Calculated properties

clean Cu(111) surface, surface Cu atom (bonded to 9 Cu, and to Si of the adsorbate; level with the adsorbate-free surface's top heavy atom; one of 2 alike) beside reacted SiMe2Cl2 (split into C2H6ClSi (on Cu) and Cl (on Cu)), 1.14 nm⁻² coverage
functional: r²SCAN ΔSCF on r²SCAN+rVV10 geometries
remark: its lab check passed, but had no case like this; other products may be lower
Cu 2p3/2 binding energy (referenced to the Fermi level, calibrated to one measured line): 932.85 eV
ΔEB(Cu 2p3/2) relative to the substrate line: 0.05 eV
initial-state component of the Cu 2p3/2 binding energy shift with respect to the substrate line: 0.04 eV
screening component of the substrate-referenced copper 2p3/2 binding-energy shift: 0.01 eV